Calculated properties

When W on In's site next to interstitial F in InGaZnO4 [P2/m] (Ga and Zn ordered in rows, charge +1, spin 1/2, on the In site with 6 O at a mean 2.19 Å, about Cs symmetry, nucleus: In with 6 O at 2.12 to 2.32 Å, 3.32 Å from the atom with the most spin, mean of 2 alike) is calculated with r²SCAN on HSE06 geometries (remark: sensitive to the k-mesh; the sign means little, as η is near 1), the ¹¹⁵In nuclear quadrupole coupling constant is 177 MHz.

When the F–Zn complex (F_O–Zn_In) in bixbyite In2O3 [Ia-3, cubic] (charge +1, spin 1/2, on the In site with 6 O at a mean 2.19 Å, about C1 symmetry, nucleus: In with 6 O at 2.12 to 2.26 Å, 3.86 Å from the atom with the most spin) is calculated with DD-PBE0 on HSE06 geometries, the ¹¹⁵In nuclear quadrupole coupling constant is 157 MHz and the integrated spin magnetization in the atom's Voronoi volume is -0.004 electrons.